First-principles data

We ran TM on LuNbS4 [I41/a] and found that its volume is 21.8 Å³ per atom. We ran PBEsol on Ag3ZnCa8 [P422] and found that its volume is 29.7 Å³ per atom.